Simulation summary

Task: estimate the r2SCAN meta-GGA result for Sc4IrCu3 (P4/mmm).
Answer: formation energy -0.50 eV/atom

Q: What does r2SCAN+rVV10 give for C5H8AgBrN2 (C2/c)?
A: The formation energy is -0.13 eV/atom.

Q: What does r2SCAN meta-GGA give for Ta6AlSb (Pm-3)?
A: The formation energy is -0.16 eV/atom.

Task: estimate the r2SCAN meta-GGA result for ordered Hg0.5Zn0.5F3 (P-1).
Answer: formation energy -1.57 eV/atom

Task: estimate the r2SCAN meta-GGA result for CuTa2O6 (Pmmm).
Answer: formation energy -2.57 eV/atom

Q: What does r2SCAN+rVV10 give for Ho5Bi3 (Pnma)?
A: The formation energy is -0.85 eV/atom.

Task: estimate the r2SCAN+U result for CsKPuBr6 (Cc).
Answer: formation energy -1.84 eV/atom

Task: estimate the r2SCAN+rVV10 result for Rb2NaTaS4 (P-1).
Answer: formation energy -1.45 eV/atom

Q: What does r2SCAN+rVV10 give for K2MgU2Se6 (C2/m)?
A: The formation energy is -1.54 eV/atom.

Q: What does r2SCAN meta-GGA give for VCr2Pt8 (Immm)?
A: The formation energy is -0.34 eV/atom.

Q: What does r2SCAN meta-GGA give for LaTa2Fe3 (P4/mmm)?
A: The formation energy is 0.15 eV/atom.

Q: What does r2SCAN meta-GGA give for CaRh6Ge4 (P-6m2)?
A: The formation energy is -0.70 eV/atom.

Q: What does r2SCAN+rVV10 give for K2TiI2Br4 (C2/m)?
A: The formation energy is -1.51 eV/atom.

Q: What does r2SCAN+rVV10 give for NH4NO3 (P-421m)?
A: The formation energy is -0.57 eV/atom.
Measurements on it find a formation enthalpy of -363 kJ/mol (II, 291 K).

Q: What does r2SCAN meta-GGA give for K4CaF6 (R-3c)?
A: The formation energy is -3.26 eV/atom.

Task: estimate the r2SCAN+U result for Cs2NaCoO4 (P21/m).
Answer: formation energy -1.35 eV/atom

Q: What does r2SCAN meta-GGA give for YMg10Ag2 (Fmmm)?
A: The formation energy is -0.10 eV/atom.

Task: estimate the r2SCAN meta-GGA result for Sc2MgAl (Fm-3m).
Answer: formation energy -0.30 eV/atom

Q: What does r2SCAN meta-GGA give for Cu2Au2Ga (C2/c)?
A: The formation energy is -0.10 eV/atom.

Q: What does r2SCAN meta-GGA give for NaZn2BO4 (I-42m)?
A: The formation energy is -2.00 eV/atom.

Task: estimate the r2SCAN meta-GGA result for Ra2LaSbO6 (Fm-3m).
Answer: formation energy -2.81 eV/atom

Q: What does r2SCAN+rVV10 give for GdRhI (P-3m1)?
A: The formation energy is -1.12 eV/atom.

Task: estimate the r2SCAN+rVV10 result for Ra2CaTe3 (P-3m1).
Answer: formation energy -1.93 eV/atom

Task: estimate the r2SCAN meta-GGA result for La7Y2 (P-31m).
Answer: formation energy 0.02 eV/atom

Task: estimate the r2SCAN+U result for BaMo3(BO3)4 (C2).
Answer: formation energy -2.49 eV/atom

Task: estimate the r2SCAN meta-GGA result for TiRh2Cu (Pmmn).
Answer: formation energy -0.57 eV/atom

Q: What does r2SCAN meta-GGA give for ScNbCo2Bi2 (Pmn21)?
A: The formation energy is -0.27 eV/atom.

Task: estimate the r2SCAN meta-GGA result for Cs2RbMgH5 (Immm).
Answer: formation energy -0.28 eV/atom

Task: estimate the r2SCAN meta-GGA result for MnInAlS4 (I-4).
Answer: formation energy -1.04 eV/atom

Task: estimate the r2SCAN meta-GGA result for ordered Ta0.8125Nb0.1875 (Amm2).
Answer: formation energy 0.00 eV/atom

Task: estimate the r2SCAN meta-GGA result for LiSr2TaN3F (Pbca).
Answer: formation energy -1.84 eV/atom

Task: estimate the r2SCAN+rVV10 result for C18H12Cl2N2O4 (P-1).
Answer: formation energy -0.19 eV/atom